DFT results

ZrP2O7 (Pa-3), holes by HSE06 with spin–orbit coupling (remark: The holes are so heavy that they may hop rather than move in bands, which the calculation assumes) → (PF/τ)_max (300 K) 9.9 ×10¹⁰ W/(m K² s), (PF/τ)_max (600 K) 9.5 ×10¹⁰ W/(m K² s), (PF/τ)_max (900 K) 10 ×10¹⁰ W/(m K² s)
Ba3Se2S (#164), positive charge carriers (holes) by r²SCAN with spin–orbit coupling → (S²σ/τ)_max at T = 300 K subject to abs(S) ≥ 100 μV/K 15 ×10¹⁰ W/(m K² s)
Y3Pd2Si3 (#63), positive charge carriers (holes) by r²SCAN with spin–orbit coupling (remark: The undoped crystal's own electrons and holes change the coefficient by 10 μV/K or more up to 10²¹ per cm³ at 300 K, up to 10²¹ at 600 K and up to 10²¹ at 900 K, and the second set's often at heavier doping and lower temperature too. Those values hang on the overlap, and on giving electrons and holes the same relaxation time. HSE06 gives these bands no gap) → (PF/τ)_max (300 K) 0.27 ×10¹⁰ W/(m K² s), (PF/τ)_max (900 K) 2.9 ×10¹⁰ W/(m K² s)
ruthenium diselenide (#205), positive charge carriers (holes) by HSE06 with spin–orbit coupling → (PF/τ)_max (300 K) 38 ×10¹⁰ W/(m K² s), (PF/τ)_max (600 K) 57 ×10¹⁰ W/(m K² s), (PF/τ)_max (900 K) 63 ×10¹⁰ W/(m K² s)
lanthanum scandate (#167), positive charge carriers (holes) by HSE06 with spin–orbit coupling → (PF/τ)_max (300 K) 13 ×10¹⁰ W/(m K² s)
La2HfO5 (#62), mobile electrons by HSE06 with spin–orbit coupling → (PF/τ)_max (300 K) 6.0 ×10¹⁰ W/(m K² s), (PF/τ)_max (600 K) 13 ×10¹⁰ W/(m K² s), (PF/τ)_max (900 K) 19 ×10¹⁰ W/(m K² s)
La(H2PO2)3 (P-1), electrons by HSE06 with spin–orbit coupling → (PF/τ)_max (300 K) 12 ×10¹⁰ W/(m K² s), (PF/τ)_max (600 K) 14 ×10¹⁰ W/(m K² s), (PF/τ)_max (900 K) 15 ×10¹⁰ W/(m K² s)
AgMgAlF6 (#163), positive charge carriers (holes) by HSE06 with spin–orbit coupling (remark: The holes are so heavy that they may hop rather than move in bands, which the calculation assumes) → (PF/τ)_max (300 K) 22 ×10¹⁰ W/(m K² s)
ordered Bi2Te1.5Se1.5 (#160), mobile electrons by r²SCAN with spin–orbit coupling (remark: The undoped crystal's own electrons and holes change the coefficient by 10 μV/K or more up to 10¹⁹ per cm³ at 300 K, up to 10¹⁹ at 600 K and up to 10²⁰ at 900 K, and the second set's often at heavier doping and lower temperature too. Those values, of which some even have their sign reversed, hang on the gap, and on giving electrons and holes the same relaxation time. r2SCAN usually makes a gap too narrow. HSE06 gives these bands a gap of 0.17 eV) → (S²σ/τ)_max at T = 600 K subject to abs(S) ≥ 100 μV/K 5.3 ×10¹⁰ W/(m K² s), (S²σ/τ)_max at T = 900 K subject to abs(S) ≥ 100 μV/K 13 ×10¹⁰ W/(m K² s)
dibarium trisilicate (#14), positive charge carriers (holes) by HSE06 with spin–orbit coupling (remark: The holes are so heavy that they may hop rather than move in bands, which the calculation assumes) → (PF/τ)_max (900 K) 1.5 ×10¹⁰ W/(m K² s)
alpha-magnesium pyrovanadate, positive charge carriers (holes) by HSE06 with spin–orbit coupling (remark: The holes are so heavy that they may hop rather than move in bands, which the calculation assumes) → (PF/τ)_max (300 K) 8.3 ×10¹⁰ W/(m K² s), (PF/τ)_max (600 K) 11 ×10¹⁰ W/(m K² s), (PF/τ)_max (900 K) 12 ×10¹⁰ W/(m K² s)
CaSn4Te5 (#71), positive charge carriers (holes) by r²SCAN with spin–orbit coupling (remark: The undoped crystal's own electrons and holes change the coefficient by 10 μV/K or more up to 10¹⁸ per cm³ at 600 K and up to 10¹⁹ at 900 K, and the second set's often at heavier doping and lower temperature too. Those values hang on the gap, and on giving electrons and holes the same relaxation time. r2SCAN usually makes a gap too narrow. HSE06 gives these bands a gap of 0.40 eV) → (PF/τ)_max (300 K) 18 ×10¹⁰ W/(m K² s), (PF/τ)_max (600 K) 46 ×10¹⁰ W/(m K² s), (PF/τ)_max (900 K) 75 ×10¹⁰ W/(m K² s)
K5AuP2 (P63/mmc), holes by HSE06 with spin–orbit coupling → (PF/τ)_max (300 K) 18 ×10¹⁰ W/(m K² s), (PF/τ)_max (600 K) 20 ×10¹⁰ W/(m K² s), (PF/τ)_max (900 K) 19 ×10¹⁰ W/(m K² s)
Sr3AlSb3 (#64), mobile electrons by r²SCAN with spin–orbit coupling (remark: The undoped crystal's own electrons and holes change the coefficient by 10 μV/K or more up to 10¹⁹ per cm³ at 900 K, and the second set's often at heavier doping and lower temperature too. Those values hang on the gap, and on giving electrons and holes the same relaxation time. r2SCAN usually makes a gap too narrow. HSE06 gives these bands a gap of 0.83 eV) → (PF/τ)_max (300 K) 4.5 ×10¹⁰ W/(m K² s)
TlBa2SbO6 (#225), positive charge carriers (holes) by HSE06 with spin–orbit coupling → (PF/τ)_max (300 K) 40 ×10¹⁰ W/(m K² s)
LuYO2(O2) (Cm), electrons by HSE06 with spin–orbit coupling → (PF/τ)_max (300 K) 29 ×10¹⁰ W/(m K² s), (PF/τ)_max (600 K) 54 ×10¹⁰ W/(m K² s), (PF/τ)_max (900 K) 66 ×10¹⁰ W/(m K² s)
vacancy-ordered double perovskite Cs2PdI6, positive charge carriers (holes) by HSE06 with spin–orbit coupling → (PF/τ)_max (300 K) 16 ×10¹⁰ W/(m K² s), (PF/τ)_max (600 K) 42 ×10¹⁰ W/(m K² s), (PF/τ)_max (900 K) 58 ×10¹⁰ W/(m K² s)
cadmium bromide (#186), mobile electrons by r²SCAN with spin–orbit coupling → (PF/τ)_max (900 K) 13 ×10¹⁰ W/(m K² s)
Ba8Bi4OF2 (#139), positive charge carriers (holes) by r²SCAN with spin–orbit coupling (remark: The undoped crystal's own electrons and holes change the coefficient by 10 μV/K or more up to 10¹⁹ per cm³ at 300 K, up to 10¹⁹ at 600 K and up to 10²⁰ at 900 K, and the second set's often at heavier doping and lower temperature too. Those values hang on the gap, and on giving electrons and holes the same relaxation time. r2SCAN usually makes a gap too narrow. HSE06 gives these bands a gap of 0.38 eV) → (PF/τ)_max (300 K) 3.0 ×10¹⁰ W/(m K² s), (PF/τ)_max (600 K) 6.0 ×10¹⁰ W/(m K² s), (PF/τ)_max (900 K) 7.8 ×10¹⁰ W/(m K² s)
alpha-lanthanum metaborate, mobile electrons by HSE06 with spin–orbit coupling → (PF/τ)_max (300 K) 14 ×10¹⁰ W/(m K² s), (PF/τ)_max (600 K) 22 ×10¹⁰ W/(m K² s), (PF/τ)_max (900 K) 23 ×10¹⁰ W/(m K² s)
Ba5As2O2 (Ima2), holes by r²SCAN with spin–orbit coupling → (PF/τ)_max (900 K) 19 ×10¹⁰ W/(m K² s)
calcium digermanide (#164), mobile electrons by r²SCAN with spin–orbit coupling (remark: The undoped crystal's own electrons and holes change the coefficient by 10 μV/K or more up to 10²¹ per cm³ at 300 K, up to 10²¹ at 600 K and up to 10²¹ at 900 K, and the second set's often at heavier doping and lower temperature too. Those values hang on the overlap, and on giving electrons and holes the same relaxation time. r2SCAN can close a real gap. HSE06 gives these bands no gap) → (PF/τ)_max (300 K) 7.1 ×10¹⁰ W/(m K² s), (PF/τ)_max (600 K) 26 ×10¹⁰ W/(m K² s), (PF/τ)_max (900 K) 48 ×10¹⁰ W/(m K² s)
Rb2SnAs2 (Ibam), holes by HSE06 with spin–orbit coupling → (PF/τ)_max (300 K) 6.3 ×10¹⁰ W/(m K² s), (PF/τ)_max (600 K) 14 ×10¹⁰ W/(m K² s), (PF/τ)_max (900 K) 19 ×10¹⁰ W/(m K² s)
MnAlSi (#62), positive charge carriers (holes) by HSE06 with spin–orbit coupling → (PF/τ)_max (300 K) 14 ×10¹⁰ W/(m K² s), (PF/τ)_max (600 K) 33 ×10¹⁰ W/(m K² s), (PF/τ)_max (900 K) 48 ×10¹⁰ W/(m K² s)